Simulation summary

| Formula | System | Method | Remark | Result |
|---|---|---|---|---|
| oxygen vacancy near the interface between nitrided SiO2 and the polar faces of 4H-SiC | 0.6 Å into the amorphous SiO2 from interface 2, the C face, (000-1), of 4H-SiC against nitrided SiO2, total charge 0, reaction: Si-C + H2O → Si-OH + H-C | r²SCAN+rVV10 | one path at one site in one model; an end point may not be fully relaxed; may include a change elsewhere in the stack; not checked against measurements | TS energy referenced to the separated reactants, neutral site and gas-phase H2O 0.97 eV; final-state energy relative to the isolated neutral site and gas-phase H2O -0.99 eV |
| regular Hf-O bond near the interface of HfO2-covered Si(001) | 1.7 Å into the amorphous HfO2 from interface 1, the upper (001) face of Si against HfO2, total charge 0, reaction: among the atoms of Hf-O + H2O, a step that breaks Si-O, Hf-O and O-H and forms Si-O, Si-O and O-H | HISS | one path at one site in one model; a more direct path may be much lower; more than one step, with one saddle converged; not checked against measurements | TS energy referenced to the separated reactants, neutral site and gas-phase H2O 1.99 eV |
| O vacancy near the amorphous Al2O3/amorphous SiO2 interface | 6.1 Å into the amorphous SiO2 from interface 1, total charge 0, reaction: among the atoms of Si-Si + H2O, a step that breaks O-H and forms Si-H | DFT-HSE06 | one path at one site in one model; a more direct path may be much lower; may include a change elsewhere in the stack; the top is that of the reactants' approach, before the bond breaks; the bond breaks after this top; not checked against measurements | TS energy referenced to the separated reactants, neutral site and gas-phase H2O -0.32 eV |
| normal Ge-O bond in the near-interface region of the GeO2/Ge(001) stack | 1.4 Å into the amorphous GeO2 from interface 1, total charge 0, reaction: among the atoms of Ge-O + H2O, a step that breaks Ge-O and O-H and forms Ge-O and O-H | DFT-r2SCAN | one path at one site in one model; a more direct path may be much lower; more than one step, with one saddle converged; not checked against measurements | TS energy referenced to the separated reactants, neutral site and gas-phase H2O 0.40 eV |
| V_O close to the interface in SiO2/Si(001) model 3 | 0.9 Å into the Si from interface 1, total charge 0, reaction: Si-Si + H2O → Si-OH + H-Si | r²SCAN+rVV10 | one path at one site in one model; the bonds that change differ from those named; not checked against measurements | TS energy referenced to the separated reactants, neutral site and gas-phase H2O 0.03 eV; final-state energy relative to the isolated neutral site and gas-phase H2O -1.39 eV |
| oxygen vacancy near the interface of a HfO2/SiO2 bilayer on (001)-oriented Si0.75Ge0.25 strained to the lattice parameter of Si | 2.6 Å into the amorphous SiO2 from interface 1, the upper (001) face of Si0.75Ge0.25 against SiO2, total charge 0, reaction: among the atoms of Si-Si + H2O, a step that breaks Si-H and O-H and forms Si-H and O-H | r²SCAN+rVV10 | one path at one site in one model; a more direct path may be much lower; not checked against measurements | TS energy referenced to the separated reactants, neutral site and gas-phase H2O -0.09 eV |